DFT results

When ZrNbMo2Ge2 (zirconium niobium molybdenum germanide) (Pmn2_1, no. 31) is calculated with DFT-r2SCAN, the atomic volume is 16.8 A^3/atom.

We ran DFT-r2SCAN on intermetallic CrFeNi8 (P4/n, no. 85) (superlattice period 2 + 2) and found that its electronic DOS in a window of about ±0.4 eV centered on the Fermi energy is 1.063 states/eV per atom, its spin polarization near E_F is -41.14 % and its largest on-site spin moment is 3.125 μ_B.